an O vacancy near the interface of SiO2 on Si0.75Ge0.25(110) strained to Si, 0.3 Å into the amorphous SiO2 from interface 1, at a site bonded to 2 Si | hybrid DFT (HSE06) (remark: one site in one model) | net spin moment (charge state -1): 1 μB | shortest distance across the vacancy, Si-Si (charge state -1): 4.04 Å | largest Hirshfeld spin of one atom, on Si (charge state -1): 0.57 μB
H-covered Ge(001)-2×1, reaction CH3(g) + H* → CH4(g) (abstraction by a radical) at a surface Ge atom, 2.56 nm² cell | rev-vdW-DF2//r2SCAN+rVV10 (remark: r2SCAN+rVV10 missed its lab check on barriers) | activation barrier (from the adsorbed state): -0.02 eV | transition-state energy (relative to the separated reactants): -0.15 eV | reverse barrier (from the adsorbed products): 1.69 eV | overall barrier (largest rise from any state to a later one, desorption included): 0.12 eV
B1 MgO, defect pair of a nitrogen-on-oxygen substitution and the magnesium vacancy, charge +1, Cs symmetry, local vibrational mode: the only one, mainly a stretch of O-N | HSE06 at r2SCAN's lattice (remark: its lab check passed, but had no case like this) | harmonic wavenumber: 1291 cm-1
SiHCl3 adsorbed on Ru/Si-terminated CsCl-type RuSi(110) precovered with 16.5 Ru per nm², 0.97 nm² cell | rev-vdW-DF2 (remark: the program warned about an electronic state; an adsorbed state may be short-lived; it may split as it lands) | shortest bond from adsorbate Cl to surface Ru: 2.50 Å | longest Cl-Si bond length within the adsorbate: 2.08 Å | Si-H bond length within the adsorbate: 1.48 Å
the aqueous cleavage of the Sc-O bond of Sc(OH)2(H2O)-OSc(OH)2(H2O) (a cluster model of Sc2O3) by H3PO4, 3 further explicit waters, etchant at 1 mol/L, a path on which the metal first binds the new group | ωB97M-V/SMD//B3LYP-D4 (remark: this method missed its lab check; the metal has fewer neighbors than in many solids, so may react far more easily than its film; the metal may hold too few waters; ωB97M-V's barriers on metals are below measured ones; forms with a further bridge, which can be much lower, were left out) | gas-phase electronic part of the Gibbs energy barrier at 25 °C: -9.4 kJ/mol | continuum solvation part of the Gibbs energy barrier at 25 °C: 67.1 kJ/mol | zero-point part of the Gibbs energy barrier at 25 °C: -12.1 kJ/mol | thermal enthalpy part of the Gibbs energy barrier at 25 °C: -1.5 kJ/mol | entropic (-TΔS) part of the Gibbs energy barrier at 25 °C: 3.1 kJ/mol
clean Co(0001) surface, C atom (bonded to 3 H and S) of intact adsorbed MeSO3H, coverage 1.19 per nm² | RPBE ΔSCF on r2SCAN+rVV10 geometries (remark: its lab check passed, but had no case like this; at best metastable, as a reacted form is lower) | core-level C 1s binding energy (from the Fermi level, calibrated to one measured line): 285.62 eV
amorphous In-Ga-Zn-O (In:Ga:Zn = 3:1:2), Zn atom (neighbours O at 1.95, 2.02, 2.03 and 2.04 Å; nearest metal Zn at 3.08 Å; 2.2 Å from the defect) at an O vacancy (charge +2; the missing O was bonded to 2 In and 1 Zn; nearest metals Zn at 2.2 Å, In at 2.6 Å, In at 2.6 Å, Zn at 2.9 Å and In at 3.1 Å) | DFT (r2SCAN) (remark: such values missed their lab check; a learned potential made the glass) | quadrupole coupling C_Q of ⁶⁷Zn: 14.1 MHz | field-gradient asymmetry η: 0.25
thermal ALD of CoSi2 on Co/Si-terminated CoSi2(110) from Co(iPr-dad)2, then Si2Cl6, then H2, doses: 10 Pa for 2 s then 100 Pa for 10 s then 100 Pa for 10 s, with 5 s purges, iPr-dad: 1,4-diisopropyl-1,4-diazabutadiene | a mean-field microkinetic model on r2SCAN+rVV10//rev-vdW-DF2 (worse than guessing on published processes) (remark: this model missed its lab check; the model has no sink for the precursor's carbon, so any that stays limits growth; no growth of CoSi2, with solid SiC favoured; that may be false, as this functional puts deposition too far uphill; not yet steady) | net Co growth per cycle (400 °C): 0.046 atoms/nm² | net Si growth per cycle (400 °C): 0.089 atoms/nm²
P diffusion along the coincidence interface of Mo(110) with Ti-terminated TiN(111), matched at 14:13 surface cells, rotated by 0.8°, TiN strained by 0.2% and -2.7% | RPBE (remark: the same calculation in r2SCAN missed its lab check; an idealized interface) | energy of the substitutional P above the most stable state of P there: 0.00 eV | energy of the pair of substitutional P and a vacancy on Mo sites above the most stable state of P there: 2.13 eV | energy of the P interstitial or interstitialcy above the most stable state of P there: 0.75 eV
vacant N site near the boundary between HfO2 and GaN(0001), 4.1 Å into the GaN from interface 1, the Ga face, (0001), of GaN against HfO2, at a site bonded to 4 Ga | hybrid DFT (HSE06) (remark: one site in one model) | net spin moment (charge state +3): 0.00 μB | shortest distance across the vacancy, Ga-Ga (charge state +3): 3.89 Å
hexagonal ZnO (P63mc, No. 186), wurtzite structure, in tension along [2-1-13], other stresses relaxed | DFT (r2SCAN) | distance between the Zn-O neighbours that the load stretches most (at 0% tensile strain): 1.973 Å | distance between the Zn-O neighbours that the load stretches most (at 1% tensile strain): 1.975 Å | distance between the Zn-O neighbours that the load stretches most (at 2.5% tensile strain): 1.979 Å | distance between the Zn-O neighbours that the load stretches most (at 5% tensile strain): 1.985 Å | distance between the Zn-O neighbours that the load stretches most (at 7.5% tensile strain): 1.994 Å | distance between the Zn-O neighbours that the load stretches most (at 10% tensile strain): 2.006 Å
Cl on O's site in amorphous InGaZnO4 (cooled at 270 K/ps), mean over sites | hybrid DFT (HSE06) (remark: a learned potential made the glass; not checked against measurements) | Fermi level, counted upwards from the conduction band minimum, at which the ion takes two electrons and parts into a neutral O vacancy and a distant ion (charge +1): 0.42 eV
a-GaZnO (Ga:Zn = 2:1), O atom (neighbours Ga at 1.83 Å (which has 4 O), Zn at 1.87 Å (3 O), Ga at 1.87 Å (5 O); 2.49 Å from the defect) at interstitial H (charge -1; as H on metal; nearest metals Ga at 1.6 Å, Zn at 1.9 Å, Ga at 3.0 Å, Ga at 3.3 Å and Ga at 3.6 Å) | r2SCAN ΔSCF (remark: not checked against measurements; a learned potential made the glass; usually not the lowest form at this charge; includes a lasting rearrangement of the glass; without the cell's charged background, about 0.2 eV higher per unit of positive charge) | core-level O 1s binding-energy shift (relative to its element's mean in the defect-free film): -0.37 eV
bare Ru(0001), band of the O-C stretch of CH3 bonded to O (one mode per cell) at the reacting site before the step OMe* → H2C=O* + H* (earlier: OMe is adsorbed alone), 1.0 nm² cell | DFT (PBEsol) | mean length of the stretching bonds: 1.430 Å
alpha-MoTe2, aluminum interstitial | DD-RSH-CAM (remark: a lower state may be missing; may be too deep; this method missed its lab check) | transition level above valence band (0/-1): 0.42 eV | transition level below conduction band (0/-1): 0.72 eV
interstitial hydrogen near the 4H-SiC(0001)/Al2O3 interface, 4.6 Å into the amorphous Al2O3 from interface 2, the C face, (000-1), of 4H-SiC against Al2O3, bonded to 1 O at charge +1, bonded to 1 O at charge -1 | HISS (remark: one site in one model; includes a wider rearrangement of the stack; involves a charge that breaks a bond of the interface's own; the H stays a proton, with its electrons on the stack's own atoms; not converged with the cell's size; its depth differs with its charge; the same calculation in HSE06 missed its lab check) | transition level above valence band of 4H-SiC (+1/-1): 1.03 eV